DFT results

| Formula | Space group | Method | Result |
|---|---|---|---|
| VOs | Pm-3m | r2SCAN meta-GGA | V–Os nearest-neighbor distance 2.61 Å |
| RbCuScTe₃ | Cmcm | r2SCAN+rVV10 | Cu–Te nearest-neighbor distance 2.57 Å; Sc–Te nearest-neighbor distance 2.91 Å; Rb–Te nearest-neighbor distance 3.64 Å |
| Hf₂MoFe₅B₂ | P4/mbm | r2SCAN meta-GGA | Fe–B nearest-neighbor distance 2.10 Å; Mo–Fe nearest-neighbor distance 2.51 Å; Hf–B nearest-neighbor distance 2.57 Å |
| BaSr₂TeO₆ | P2₁/c | r2SCAN meta-GGA | Te–O nearest-neighbor distance 1.93 Å; Sr–O nearest-neighbor distance 2.50 Å; Ba–O nearest-neighbor distance 2.53 Å |
| Nb2Ni9Al | P4/mmm | r2SCAN meta-GGA | Ni–Al nearest-neighbor distance 2.51 Å; first-neighbor distance r(Ni–Ni) 2.51 Å; Nb–Ni nearest-neighbor distance 2.52 Å |
| KUSe₂Cl | P2₁/m | r2SCAN+rVV10 | U–Cl nearest-neighbor distance 2.62 Å; U–Se nearest-neighbor distance 2.78 Å; K–Cl nearest-neighbor distance 3.09 Å |
| FeCoPd2 | P4/mmm | r2SCAN meta-GGA | Co–Pd nearest-neighbor distance 2.66 Å; Fe–Pd nearest-neighbor distance 2.66 Å |
| Rb2Na3InBr6 | C2/m | r2SCAN+rVV10 | Na–Br nearest-neighbor distance 2.97 Å; In–Br nearest-neighbor distance 3.30 Å; Rb–Br nearest-neighbor distance 3.33 Å |
| CrPt6In | P4/mmm | r2SCAN meta-GGA | Cr–Pt nearest-neighbor distance 2.74 Å; first-neighbor distance r(Pt–Pt) 2.74 Å; Pt–In nearest-neighbor distance 2.80 Å |
| C₇H₇Cl₂N | P2₁/c | r2SCAN+rVV10 | C–H nearest-neighbor distance 1.08 Å; C–N nearest-neighbor distance 1.34 Å; C–Cl nearest-neighbor distance 1.82 Å |
| CaPtZn2Si | Imm2 | r2SCAN meta-GGA | Pt–Si nearest-neighbor distance 2.40 Å; Zn–Si nearest-neighbor distance 2.43 Å; Ca–Zn nearest-neighbor distance 3.14 Å |
| SrY₂Au₂ | P4/mbm | r2SCAN meta-GGA | Y–Au nearest-neighbor distance 3.09 Å; Sr–Au nearest-neighbor distance 3.25 Å |